1. 4H-SiC(000-1) with a full H monolayer on the surface C atoms, after 12.2 nm⁻² of the H have been replaced by Cl, removal of one surface atom as CCl4(g), 0.98 nm² cell: RPBE//r²SCAN+rVV10 (remark: not checked against measurements; a rebuilt layer, which a real surface needn't reach; an upper bound; on the hexagonally stacked one of this polytype's two terraces) lowest-energy removal cost among the sites examined, any ligands taken off the surface 6.44 eV